Simulation summary

Calculations on gaseous Ti(C5Me5)(OMe)3⁻ (doublet, anion of: trimethoxo(pentamethylcyclopentadienyl)titanium) with ωB97X-D3(BJ) yield a smallest O–Ti–O valence angle of 98 ° and a θ_max(O–Ti–O) of 102 °.